First-principles data

| compound | symmetry | case | method | remark | result |
|---|---|---|---|---|---|
| stannite SnHgCu2Se4 | I-42m, no. 121 | Mg on the Sn site, 1 in 4 | MACE-MPA-0 (machine-learned potential) | - | energy of substitution -0.98 eV |
| MgBi2 | C2/m | - | GGA-PBEsol | - | shortest interatomic distance d_min 3.034 Å |
| trigonal Co2TaP2 | P-3m1, no. 164 | - | GGA-PBEsol | - | average DOS within approximately ±0.4 eV of the Fermi level 0.565 states/eV per atom |
| monoclinic CdSbO2Cl | P21/m, no. 11 | (010) facet, 8.0 Å film | r²SCAN | - | average distance from each atom to its closest neighbor 2.140 Å; extent of the slab's atomic coordinates along the surface normal 6.547 Å; shortest interatomic distance d_min 1.958 Å |
| tetragonal Ag8Sc | I4/mmm, no. 139 | (110) facet, 12.2 Å film | r2SCAN+SOC | - | work function Φ 4.06 eV |
| monoclinic Al2Sr3Si2 | C2/m, no. 12 | Sn on the Al site, 1 in 10 | r2SCAN+SOC | - | average DOS within approximately ±0.4 eV of the Fermi level 0.304 states/eV per atom |
| half-Heusler TiIrAs | F-43m | - | vdW-DF3-opt1 | - | average electron effective mass 0.21 m_e |
| monoclinic Ga3In3As4Sb2 | Pm, no. 6 | Te on the As site (site 4 of 4), 1 in 8 | HSE | - | calculated E_gap (HOMO-LUMO) 0.000 eV |
| orthorhombic GaRhY | Pnma, no. 62 | - | HSE | doubtful: it includes the strain energy of another functional's geometry | enthalpy of formation -1.05 eV/atom |
| trigonal AgPt2Se3 | P-3m1, no. 164 | - | r²SCAN | - | atomic volume 20.9 Å^3/atom |
| monoclinic Ga2In3P2As3 | Cm, no. 8 | Se on the P site (next to 2 Ga and 2 In), 1 in 6 | r2SCAN+rVV10+SOC | doubtful: it includes the strain energy of another functional's geometry | energy of substitution 0.38 eV |
| orthorhombic NaHCN2 | Pbcm, no. 57 | neutral N-on-C antisite, 40-atom cell | GGA-PBEsol | doubtful | calculated largest spacing between adjacent energy levels near the Fermi level 1.536 eV |
| CaMg5P4 | P-3m1 | neutral P vacancy (next to 3 Ca and 4 Mg), 40-atom cell | HSE | - | calculated E_gap (HOMO-LUMO) 0.000 eV |
| tetragonal Fe2Pd5Ni | I4/mmm, no. 139 | - | GGA-PBEsol | - | bulk modulus K 202 GPa |
| WMn2Ga | Fm-3m | (110) surface, 6.2 Å film | PET-OMat-S (machine-learned potential) | - | specific surface energy 2.21 J/m^2 |
| rhombohedral Hf2C | R-3m, no. 166 | - | r²SCAN | - | lattice constant a 3.282 Å; unit cell dimension c 15.70 Å; ρ_calc 12.55 g/cm^3; average distance from each atom to its closest neighbor 2.262 Å; shortest interatomic distance d_min 2.262 Å |
| orthorhombic Ni4PtCo2 | Imm2, no. 44 | (100) facet, 6.3 Å film | GGA-PBEsol | - | work function Φ 4.65 eV |
| Fe5Co4Pd | P4/m | (110) surface, 9.0 Å film | r2SCAN+rVV10 | - | work function Φ 4.12 eV |
| rhombohedral Co7Nb5Ta | R3m, no. 160 | - | r²SCAN | doubtful: the cells may be in different spin or electronic states, so their differences needn't come from the stated change | average DOS within approximately ±0.4 eV of the Fermi level 1.190 states/eV per atom |
| rhombohedral Al2In2Sc3N7 | R3m, no. 160 | O on the N site (site 7 of 7), 14.3% O | r²SCAN | - | calculated E_gap (HOMO-LUMO) 0.000 eV |
| rhombohedral Ni3Fe2Mn2 | R3m, no. 160 | - | MACE-MPA-0 (machine-learned potential) | - | enthalpy of formation 0.04 eV/atom |
| tetragonal NiCo5Fe2 | I4/mmm, no. 139 | neutral Ni vacancy, 32-atom cell, from the pure elements | TM | doubtful: it includes the strain energy of another functional's geometry | ΔE_f 2.38 eV |
| tetragonal Cr2YSrO8 | I-4m2, no. 119 | neutral O vacancy (site 2 of 2), 36-atom cell | HSE12s | - | total magnetic moment per cell 5 μ_B; maximum local spin moment 1.589 μ_B |
| tetragonal In5ZnMg4 | P4/mmm, no. 123 | - | r²SCAN | - | average DOS within approximately ±0.2 eV of the Fermi level 0.333 states/eV per atom |
| monoclinic Ti2Zr2N3 | C2/m, no. 12 | (110) facet, 9.0 Å film | r2SCAN+rVV10+SOC | - | work function Φ 3.28 eV |
| tetragonal Zn2Fe | I4/mmm, no. 139 | (110) facet, 5.5 Å film | GGA-PBEsol | - | specific surface energy 1.69 J/m^2 |
| A-site-ordered spinel Cr4GaCuS8 | - | neutral Cu self-interstitial, 28-atom cell, from the pure elements | HSE | not the ground state; doubtful: it includes the strain energy of another functional's geometry | ΔE_f 1.79 eV |
| tetragonal AgCs5O2Te | P4/mmm, no. 123 | neutral Ag vacancy, 36-atom cell | r2SCAN+D4 | - | total magnetic moment per cell 1 μ_B; maximum local spin moment 0.311 μ_B |
| rhombohedral HfSHBr | R3m, no. 160 | 2D sheet, 2 layers | GLLB-SC | - | harmonic mean of the directional hole effective masses 0.613 m_e |
| orthorhombic Nb3SiN | Cmcm, no. 63 | (110) facet, 6.3 Å film | HSE | - | calculated band-gap energy 0.00 eV |
| monoclinic Sr2P2O7 (distrontium diphosphate) | C2/m, no. 12 | (110) facet, 5.7 Å film | HSE12s | doubtful: it includes the strain energy of another functional's geometry | specific surface energy 0.67 J/m^2 |
| monoclinic HfAg2S2Se | C2/m, no. 12 | - | HSE | - | calculated band-gap energy 1.94 eV |